Calculated properties

GeO2 in #87 by r2SCAN+D3(BJ) (remark: doubtful: it includes the strain energy of another functional's geometry) => energy relative to the rutile phase 82.52 meV atom⁻¹
anatase-type IrO2 by WC (remark: doubtful: it includes the strain energy of another functional's geometry) => energy relative to the rutile phase 303.1 meV atom⁻¹
PdO2 (palladium oxide) in #225 by DFT-r2SCAN (remark: doubtful: it includes the strain energy of another functional's geometry) => energy relative to the rutile phase 327.9 meV atom⁻¹
RuO2 in Fm-3m by DFT-PBE (remark: doubtful: it includes the strain energy of another functional's geometry) => energy relative to the rutile phase 208.4 meV atom⁻¹
HfO2 in P6222 by SevenNet-l3i5+D3(BJ) (machine-learned potential) => energy relative to the rutile phase 367.2 meV atom⁻¹
MgF2 (magnesium fluoride) in #74, initial structure: C2/m by PET-MAD-S 1.6 (machine-learned potential) => energy relative to the rutile phase 162.1 meV atom⁻¹
CaCl2-type PtO2 by SevenNet-l3i5 (machine-learned potential) => energy relative to the rutile phase -22.00 meV atom⁻¹
rutile SnO2 in P42/mnm, started as Pnnm by DFT-PBE (remark: doubtful: it includes the strain energy of another functional's geometry) => energy relative to the rutile phase -0.01 meV atom⁻¹
TiO2 (titanium oxide) in #62 by DFT-PBE => energy relative to the rutile phase -12.14 meV atom⁻¹
MoO2 (molybdenum oxide) in #225 by PET-OMat-S (machine-learned potential) => energy relative to the rutile phase -18.08 meV atom⁻¹
MgH2 in Pa-3 by WC => energy relative to the rutile phase 9.69 meV atom⁻¹
RhO2 (rhodium oxide) in #141 by DFT (LDA) (remark: doubtful: it includes the strain energy of another functional's geometry) => energy relative to the rutile phase 257.0 meV atom⁻¹